Calculated properties

According to r²SCAN, a Ge dangling bond (backed by three Ge) with added SH near the interface of Al2O3 on Ge(001) (0.5 Å into the Ge from interface 2, the lower (001) face of Ge against Al2O3) (remark: one site in one model; this method missed its lab check) has a S–H interatomic distance, q = 0 of 1.346 Å, a harmonic S-H stretching-mode wavenumber (q = 0) of 2638 cm-1, an anharmonic S–H stretch-mode frequency at charge state 0 of 2535 cm-1, a harmonic S-D bond-stretching wavenumber, charge state q = 0 of 1894 cm-1 and an anharmonic S-D stretch wavenumber at charge state 0 of 1841 cm-1. At the r²SCAN level, a C dangling bond (backed by three Si) with added SH near the interface of Al2O3 on 4H-SiC(0001) (depth 1.1 Å in the 4H-SiC, Al2O3 on C-face (000-1), interface 2) (remark: one site in one model; the passivant also bonds to other atoms; its depth differs with its charge; this method missed its lab check) shows a S–H interatomic distance, q = 0 of 1.343 Å, a harmonic S-H stretching-mode wavenumber (q = 0) of 2558 cm-1, an anharmonic S–H stretch-mode frequency at charge state 0 of 2413 cm-1, a harmonic S-D bond-stretching wavenumber, charge state q = 0 of 1836 cm-1 and an anharmonic S-D stretch wavenumber at charge state 0 of 1762 cm-1.